| Crystal | Symmetry | Theory | Hole effective mass along the c axis [m0] | Hole effective mass along [100] [m0] | m*h,b [m0] |
|---|---|---|---|---|---|
| KC3O3 | Fddd | r²SCAN | 5.6 | 5.9 | 6.3 |